O interstitial in a TiN(001)/amorphous HfO₂/TiN(001) stack, 3.2 angstrom beneath interface no. 1 within the electrode, 8.6×10¹³ per square centimetre / GGA-PBEsol (remark: one site in one model; only its sign was checked against measurements) / ΔΦe, positive for increasing effective work function: -0.01 eV